Computed values

1. Mn3SbON3 (R3m): SCAN maximum on-site magnetic moment 3.80 μB, magnetisation μ0M 0.00 T, absolute spin polarisation at the Fermi level 0.00 %, energy of the lowest non-ferromagnetic order relative to the ferromagnetic state -273 meV per magnetic atom
2. AgZnF7 (Imma), (001) surface: HSE06, as a correction to r2SCAN+rVV10 ionization energy I from DFT-HSE06 11.43 eV, hybrid-functional (HSE06) electron affinity at the most stable facet 9.96 eV
3. HfTaSi(210) surface (Pnma, no. 62): r2SCAN meta-GGA γ_surf 2.4 J/m^2
4. HgIn2SnP4 (I-42m): r2SCAN+rVV10 formation energy -0.2 eV per atom
5. BaCaSi (P6_3mc, no. 186): r2SCAN+rVV10 net magnetization 0.0 μ_B/atom
6. NbS2Br2 (C2/m): r2SCAN meta-GGA formation energy -1.0 eV per atom
7. LaMo2Si2C (P4/mmm, no. 123): r2SCAN meta-GGA net magnetization 0.0 μ_B/atom
8. Sc4HfN5 (I4/mmm), (001) surface: the study of adsorption in HSE06+D4 (starting from r2SCAN's structures) adsorption energy of oxygen from HSE06 with the D4 dispersion correction -0.01 eV
9. ScPd4In3 (Im-3m, no. 229): r2SCAN meta-GGA calculated energy gap 0.0 eV
10. Hg2CdZnSeS3 (Cm, no. 8): r2SCAN meta-GGA bulk modulus B 61 GPa
11. claudetite I (As2O3), F_O center: r2SCAN+rVV10, against HSE06's band edges dopant donor level below the CBM 2.27 eV, acceptor CTL w.r.t. VBM 2.91 eV, distance of the deepest charge transition level from the closer band edge 2.27 eV
12. Ag4SnGe3P4H12I8Br4 (P1): a calculation of effective masses (r2SCAN on HSE06's structure, without spin-orbit coupling) minimum directional electron effective mass 0.21 m_0, electron effective mass in the heaviest direction 1.49 m_0, electron effective mass for density of states calculations 0.67 m_0, energy separation to the next conduction band at the CBM 0.28 eV, minimum energy separation to the next conduction band for states near the CBM 0.21 eV, splitting between the spin-up and spin-down conduction band minima 0.00 eV
13. NaZnGe (P4/nmm, no. 129): r2SCAN meta-GGA bulk modulus B 39 GPa
14. Ga2TeSe (R3m, no. 160): r2SCAN+rVV10 mean atomic volume 27 Å³ per atom
15. ScGe4Te2 (R-3m, no. 166): r2SCAN meta-GGA mean atomic volume 27 Å³ per atom
16. Nb2W7C8O2 (R3m, no. 160): r2SCAN meta-GGA formation energy -0.5 eV per atom
17. Hf7SnO16 (P1): r2SCAN meta-GGA theoretical density 9.68 g/cm3, energy above the lowest-energy combination of other phases 19 meV/atom, E_coh per atom 7.43 eV per atom
18. phenakite (Be2SiO4), Cl_i center: r2SCAN, against HSE06's band edges donor ionisation energy (EC − ED) 5.84 eV
19. CaMgCdP2 (P3m1), (01-12) surface: r2SCAN meta-GGA γ_surf 0.8 J/m^2
20. Ag4Au9Ga2 (P31m): r2SCAN meta-GGA theoretical density 15.04 g/cm3, energy above the lowest-energy combination of other phases 74 meV/atom, E_coh per atom 3.23 eV per atom, DOS at the Fermi level 0.30 per eV per atom
21. Ba5In4Se3 (I4/mmm, no. 139): r2SCAN meta-GGA G-modulus 20 GPa, Young's modulus 50 GPa
22. K2Ba5Mg3H18 (R-3m, no. 166): r2SCAN meta-GGA G-modulus 20 GPa, Young's modulus 49 GPa
23. Na2Si2O5 (P2/c, no. 13): r2SCAN meta-GGA theoretical density 2.38 g/cm3, energy above the lowest-energy combination of other phases 15 meV/atom, E_coh per atom 5.57 eV per atom [experiment: Na2Si2O5 (β, P21/c): density 2.567 g/cm³ (X-ray density, X-ray diffraction)]
24. BaO (I4_1md, no. 109): r2SCAN meta-GGA net magnetization 0.0 μ_B/atom
25. Ca3Ag8BeV16O48(101) surface (P1, no. 1): r2SCAN meta-GGA (remark: perhaps lowered by a distortion) γ_surf 0.6 J/m^2
26. Li3LaSb2 (P-3m1, no. 164), elements: metals: r2SCAN meta-GGA lowest E_f (antisite pair) 2.10 eV
27. Mg2Ti3Pd23 (R-3m, no. 166): r2SCAN meta-GGA mean atomic volume 15 Å³ per atom
28. Ba2La3Ti3NbO15 (P3c1, no. 158): HSE06 hybrid DFT net magnetization 0.0 μ_B/atom
29. Ac2FeAlO6 (Fm-3m, no. 225): harmonic phonons (r2SCAN, with PBEsol+U's Born charges) lowest zone-center optical phonon frequency from r2SCAN (imaginary modes shown as negative) -50 cm^-1, largest vibrational wavenumber at the Brillouin-zone centre (r2SCAN, LO shift omitted) 735 cm^-1, lowest r2SCAN vibrational frequency among modes that double the unit cell (negative for an imaginary mode) 71 cm^-1, largest imaginary phonon frequency (r2SCAN, given as negative, 0 if none) -50 cm^-1, highest lattice vibrational frequency from the r2SCAN meta-GGA 735 cm^-1
30. SrMgB2O5 (P21): r2SCAN meta-GGA theoretical density 3.66 g/cm3, energy above the lowest-energy combination of other phases 49 meV/atom, E_coh per atom 6.22 eV per atom [experiment: SrMgB2O5 (P21/c): density 3.499 g/cm³ (calculated from X-ray cell, X-ray diffraction)]
31. AgZn2GaO4 (I-42m, no. 121): r2SCAN meta-GGA theoretical density 6.12 g/cm3, energy above the lowest-energy combination of other phases 81 meV/atom, E_coh per atom 3.92 eV per atom
32. B2 ScRu (Pm-3m, no. 221): RPA on RPBE's orbitals, for r2SCAN's lowest face γ_RPA 2.19 J/m^2